DFT results

Compound, Space group, Case, Functional, Remark, Result
the gas-phase reaction SiMe3(OMe) + HF → SiMe3F + MeOH, -, -, transition-state theory on ωB97M(2)//PBE0-D3(BJ), not checked against measurements; the barrier from the reactants' complex may be much higher, "lg(k′/s⁻¹) at 200 °C and 100 Pa coreactant partial pressure, pseudo-first-order -5.8; lg(k′/s⁻¹) at 300 °C and 100 Pa coreactant partial pressure, pseudo-first-order -4.4; lg(k′/s⁻¹) at 400 °C and 100 Pa coreactant partial pressure, pseudo-first-order -3.4"
SiBr₃_ads → SiBr₂_ads + Br_ads on silicon-terminated tetragonal MoSi₂(112), -, -, harmonic transition-state theory on rev-vdW-DF2, this method missed its lab check on barriers; the saddle has no imaginary mode on a rigid slab; the saddle is mainly another motion than the bond's breaking, "log10 of the rate constant of the forward reaction in s⁻¹ at 200 °C 11.2; log10 of the rate constant of the forward reaction in s⁻¹ at 300 °C 11.3; log10 of the rate constant of the forward reaction in s⁻¹ at 400 °C 11.5; log10 of the reverse rate constant in s⁻¹ at 300 °C, per site at unit coverages 7.4"
gaseous Htfac, -, name: trifluoroacetylacetone (enol), ωB97M-V//ωB97X-D3(BJ), not checked against measurements, AIE (cation rearranges) 9.32 eV; vertical electron affinity 0.20 eV; anion vertical detachment energy 1.19 eV
O-site Cl dopant in amorphous InGaZnO (In/Ga/Zn = 10/1/1), -, "at an O site originally bonded to Ga at 1.86 Å, In at 2.18 Å, In at 2.24 Å, In at 2.28 Å, Fermi level at the conduction band minimum, against ½Cl2 and ½O2", HISS, a learned potential made the glass; not checked against measurements; one site in one model; includes a lasting rearrangement of the glass, ΔEf (charge +1) 2.06 eV
"near-interface Ge dangling bond backed by three Ge, SiO₂ on Ge(001)", -, "0.7 Å into the Ge from interface 1, total charge 0, reaction: Ge• + H2 → Ge-H + H", r2SCAN+rVV10, one path at one site in one model; not checked against measurements, "Ea,fwd 1.54 eV; reverse reaction barrier 0.05 eV; energy difference between final and initial states, E_f − Ei 1.49 eV"
neutral Cd atom interacting with a neutral W atom in vacuum, -, "lowest electronic state found, spin-unrestricted", scalar-relativistic LDA, unlike r2SCAN's, 2M_S at R = 1.1 Å 2; 2M_S at R = 1.8 Å 4
clean Cu(111), -, "reaction C5H4N* + H2O → pyridine + OH* at a full inhibitor layer of pyridine (bound by pyridine → C5H4N* + ½ H2; 4.7 per nm²), 1.48 nm² cell", optB88-vdW//r2SCAN+rVV10, r2SCAN+rVV10 missed its lab check on layers' densities and losses; a higher saddle may lie on the way, ΔE‡ (from the adsorbed state) 0.99 eV; ΔE‡ relative to the separated reactants 0.67 eV
w-AlN:La with La at 16.7% of cation sites, -, "(0001) film at +3% biaxial strain, one quasi-random Al40La8N48 cell", r2SCAN+rVV10, -, average effective coordination number of Al 3.9; average bond length of Al 1.940 angstrom; average effective coordination number of La 4.2; average bond length of La 2.373 angstrom; average effective coordination number of N 3.5; average bond length of N 1.952 angstrom
"Mo(110), with half a layer of O in threefold hollows (2×1)", -, "surface Mo atom (bonded to H, O and 10 Mo, and to C of the adsorbate; 1.0 Å below the adsorbate-free surface's top heavy atom) beside intact adsorbed GaMe3, coverage 0.89 per nm²", r2SCAN on r2SCAN+rVV10 geometries, "at best metastable, as a reacted form is lower", Bader effective charge of molybdenum in the ground state 0.52 e; q_Bader(Mo) with the core hole (hole charge included) 0.08 e
diamond cubic elemental silicon, -, "interstitial Nb, charge +1, spin 1, about C3v symmetry, nucleus: Nb with 10 Si at 2.44 to 2.81 Å, part of the defect and with the most spin", PBEsol on HSE06 geometries, not checked against measurements; sensitive to the k-mesh, nuclear quadrupole coupling constant for niobium-93 13.8 MHz
"fluorinated bixbyite Y₂O₃(111), F areal density 3.1 × 10¹⁴ cm⁻²", -, "reaction YCl3* → Y vacancy + YCl3(g) at a top Y atom (originally bonded to 3 O and 3 F), 1.94 nm² cell", rev-vdW-DF2//r2SCAN+rVV10, not checked against measurements; a state may be metastable, E_des(etch product) 7.88 eV
amorphous Ga₂O₃, -, "O atom (bonded to 3 Ga at 1.87 to 1.95 Å), defect-free, quenched sample 2", LAK on r2SCAN geometries, such values missed their lab check; a learned potential made the glass, ¹⁷O quadrupole coupling constant (C_Q) 5.23 MHz
amorphous InGaZnO4, -, "Ga atom (bonded to 4 O; 2.92 Å from the defect) at interstitial H (charge -1; as a hydroxyl; nearest metals Ga at 2.5 Å, Ga at 2.5 Å, Ga at 2.8 Å, Ga at 2.9 Å and In at 3.0 Å)", r2SCAN, "not checked against measurements; a learned potential made the glass; metals trap two of the electrons, and in HSE06 such forms are almost never as stable as charge +1; includes a lasting rearrangement of the glass; without the cell's charged background, about 0.2 eV higher per unit of positive charge; with the core hole its sign may differ", "initial-state Ga 1s binding energy relative to the average for gallium in the defect-free film 0.06 eV; ΔEB(Ga 1s, initial state) with respect to the same site in the defect-free cell 0.05 eV"
"SiMe3Cl adsorbed on hydroxylated monoclinic ZrO2(-111), with 4.5 bridging OH per nm²", -, "coverage 0.75 per nm², intact", r2SCAN+rVV10, "at best metastable, as a reacted form is lower in r2SCAN+rVV10", closest bonding distance of adsorbate Cl to surface Zr 3.04 angstrom; largest Δd(Si-Cl) on adsorption 0.023 angstrom
zinc blende indium(III) phosphide, F-43m, "In vacancy next to a Sn dopant on an In site, in the lowest form on its migration path", r2SCAN, this method missed its lab check, "min eig(Pij), elastic dipole tensor, q = -2, EF − E_VBM = 0 (positive for expansion) -9.6 eV; intermediate principal component of the defect elastic dipole in charge state -2, Fermi energy at the valence-band maximum, positive for a defect that expands the host -9.4 eV; largest eigenvalue of the defect force-dipole tensor at charge -2, with the Fermi level at the valence band edge (positive when the defect expands the lattice) -8.8 eV"
gaseous PH2Br, -, name: bromophosphine, ωB97M-V without VV10//ωB97X-D3(BJ), -, permanent dipole moment 1.42 D; orientationally averaged static electronic polarizability 7.50 Å^3
substitutional N_O defect at the (010) 180° domain wall of Pca2_1 ZrO₂, -, "with the tetragonal pattern reversed and the polar layers in register, which is locally Pbca, charge -1, defect at (0.25, 0.75, 0.25) of the non-polar parent's cell, 3-fold O site, one defect per 54 Å² of wall", PBEsol on r2SCAN+rVV10 geometries, "not checked against measurements; uncorrected for its images' field, which can attract the wall", "defect binding energy at the domain wall, where positive values favor binding 0.050 eV; defect energy offset between the two domains, magnitude 0.000 eV"
zinc blende gallium(III) phosphide, -, "O dopant on a P site, charge 0, spin 1/2, about C3v symmetry, nucleus: P with 4 Ga at 2.35 to 2.39 Å, 4.42 Å from the atom with the most spin, mean of 6 alike", DD-PBE0 on HSE06 geometries, the isotropic part lacks core polarization, isotropic component of the phosphorus-31 hyperfine tensor 4.71 MHz; ³¹P anisotropic hyperfine coupling constant b (A∥ = a + 2b) 2.39 MHz
amorphous 1:2:1 indium-gallium-zinc oxide, -, "O atom (bonded to 2 In and 2 Zn; 3.56 Å from the defect) at an O vacancy holding one H (charge -1; as H on metal; the missing O was bonded to 3 Ga; nearest metals In at 1.6 Å, Zn at 1.7 Å, In at 2.6 Å, Ga at 2.7 Å and Zn at 3.9 Å)", r2SCAN, "not checked against measurements; a learned potential made the glass; metals trap two of the electrons, and in HSE06 such forms are almost never as stable as charge +1; without the cell's charged background, about 0.2 eV higher per unit of positive charge; with the core hole its sign may differ", "initial-state O 1s binding energy relative to the average for oxygen in the defect-free film -0.11 eV; ΔEB(O 1s, initial state) with respect to the same site in the defect-free cell -0.15 eV"
O vacancy in a sandwich of monoclinic HfO₂(001) between TaC(001) electrodes, -, "6.3 Å from the electrode's outer plane at interface 2, in the monoclinic HfO2, at a site bonded to 3 Hf, 7.5×10¹³ per cm²", HSE06, one site in one model; not checked against measurements, "formation energy at the metal gate Fermi level, chemical potential from O₂ molecules 6.21 eV; E_scav(O), this site → interstitial in the electrode interior (negative = exothermic) 7.69 eV; ΔE(O at this site + existing V_C in electrode → O on the C site), negative if downhill 3.92 eV; energy change on moving this site's O atom to the closer interface (negative if energetically favorable) 1.56 eV"
gas-phase reaction ReBr4 → ReBr3 + Br, -, -, a collision-limit estimate on ωB97M(2)//PBE0-D3(BJ), not checked against measurements; a ground state's spin is unsure, "log10 k∞ (s⁻¹), upper bound, 200 °C -12.2; log10 k∞ (s⁻¹), upper bound, 300 °C -7.1; log10 k∞ (s⁻¹), upper bound, 400 °C -3.5"
clean W(110), -, "surface W atom (bonded to 10 W, and to C of the adsorbate; 0.1 Å above the adsorbate-free surface's top heavy atom; one of 4 alike) beside reacted tricarbonyl(1,3-cyclohexadiene)ruthenium (split into C8H8O2Ru (on W) and CO (on W)), coverage 0.88 per nm²", r2SCAN+rVV10, other products may be lower, shortest W–W bond 2.72 angstrom; maximum bond distance r_max(W–W) 3.19 angstrom; surface–adsorbate W–C bond length 2.15 angstrom
one Fe adatom on unsupported monolayer graphene bearing a divacancy in the 555-777 configuration, -, where it lands, r2SCAN+rVV10, this method missed its lab check, d⊥ from the sheet mid-plane 1.43 angstrom
gas-phase dissociative ionization e⁻ + InH2Et → InH2 + C2H5⁺ + 2 e⁻, -, -, CCSD(T)//ωB97X-D3(BJ), not checked against measurements, thermochemical threshold at 0 K 10.62 eV